## Ti4Cu5Ag (Cmmm)
DFT-r2SCAN results
remark: doubtful: the cell and its end members may not have kept one structure
energy of mixing from Ti2Cu3 and Ti2Ag3 in the I4/mmm structure: 39.73 meV/atom